First-principles data

Formula  Symmetry  Case  Method  Remark  Surface energy [J/m²]
Y2CrMnO6  P21/c  (010) surface, 11.3 Å film  r²SCAN+rVV10  not the ground state; doubtful: it includes the strain energy of another functional's geometry  1.6
BaPdInSn2  I4mm  (100) surface, 4.8 Å film  r²SCAN+SOC  doubtful: it includes the strain energy of another functional's geometry  0.7
ordered Zr0.5Ti0.5B2  P6/mmm, No. 191  (11-20) face, thickness t = 6.2 Å  DFT-PBEsol  -  4.0
AlMg3Sr4  P4/mmm, No. 123  (110) face, thickness t = 8.6 Å  DFT-PBEsol  -  0.6
ordered Ta0.625Nb0.375  P4/mmm, No. 123  (110) face, thickness t = 9.3 Å  hybrid DFT (HSE06)  doubtful: it includes the strain energy of another functional's geometry  2.4
MgAgSn  F-43m  (110) surface, 9.1 Å film  DFT-PBEsol  -  0.9
B-tantalum pentoxide  C2/c, No. 15  (001) face, thickness t = 10.7 Å  r²SCAN-L  doubtful: it includes the strain energy of another functional's geometry  1.8
PtCaAs  P-6m2, No. 187  (11-20) face, thickness t = 6.3 Å  DFT-PBEsol  -  1.1
Sc8Y  I4/mmm, No. 139  (110) face, thickness t = 20.7 Å  PET-OMat-S (machine-learned potential)  -  1.0
PtCaGe  P2_1/c, No. 14  (001) face, thickness t = 3.5 Å  mBEEF  doubtful: it includes the strain energy of another functional's geometry  1.2
ordered Ba0.5Ca0.5Te2  P4/nbm, No. 125  (100) face, thickness t = 10.3 Å  PET-MAD-S 1.6 (machine-learned potential)  -  0.4
VFr2OF5  I4mm, No. 107  (100) face, thickness t = 9.5 Å  r²SCAN+rVV10  doubtful: it includes the strain energy of another functional's geometry  0.2
Cu2Ni5Ti  I4/mmm, No. 139  (100) face, thickness t = 5.4 Å  DFT (r2SCAN)  -  2.4
RuPu  Pm-3m, No. 221  (110) face, thickness t = 14.1 Å  DFT (LDA)  doubtful: it includes the strain energy of another functional's geometry  1.5
CaZnGe  P63/mmc  (11-20) surface, 4.2 Å film  DFT (r2SCAN)  -  1.0
ordered Hf0.4Zr0.6N  I4/mmm, No. 139  (110) face, thickness t = 9.1 Å  r²SCAN+SOC  doubtful: it includes the strain energy of another functional's geometry  1.7